DFT results

With r2SCAN, we obtain for PbCaBa [Pnma, #62] (remark: without LO-TO splitting) a top zone-centre optical mode of 167 cm⁻¹.

Calculations on NiPbSr₃O₆ [R3̄c, #167] with r²SCAN+U (remark: without LO-TO splitting) yield a top zone-centre optical mode of 536 cm⁻¹.

Calculations on GdLa₁₅O₂₄ [C2, #5] with r2SCAN (remark: without LO-TO splitting) yield a top zone-centre optical mode of 518 cm⁻¹.

Calculations on YCN₂F [P2₁/m, #11] with r2SCAN (remark: without LO-TO splitting) yield a top zone-centre optical mode of 2099 cm⁻¹.

With r2SCAN, we obtain for Tb₄N₂Se₃ [C2/m, #12] (remark: without LO-TO splitting) a top zone-centre optical mode of 653 cm⁻¹.

Calculations on SmCrTeO6 [P-31c] with r²SCAN+U (remark: without LO-TO splitting) yield a top zone-centre optical mode of 740 cm⁻¹.

With r2SCAN, we obtain for RhAgF₆ [P2₁/c, #14] (remark: without LO-TO splitting) a top zone-centre optical mode of 634 cm⁻¹.

Calculations on ordered ZnSe₀.₈S₀.₂ [P3m1, #156] with r2SCAN (remark: without LO-TO splitting) yield a top zone-centre optical mode of 330 cm⁻¹.